1. thermal ALD of HfSi on Si-terminated HfSi(210) (axes b < c < a) from HfCpCl3, then SiHCl3, then H2, doses: 10 Pa for 2 s then 100 Pa for 10 s then 100 Pa for 10 s, with 5 s purges: a mean-field microkinetic model on RPBE//rev-vdW-DF2 (worse than guessing on published processes) (remark: this model missed its lab check; the model has no sink for the precursor's carbon, so any that stays limits growth; some by-products' volatility is assumed; no growth of HfSi; that may be false, as this functional puts deposition too far uphill) net Hf growth per cycle (100 °C) 0.00 atoms/nm², net Si growth per cycle (100 °C) 0.00 atoms/nm², net Hf growth per cycle (200 °C) 0.00 atoms/nm², net Si growth per cycle (200 °C) 0.00 atoms/nm²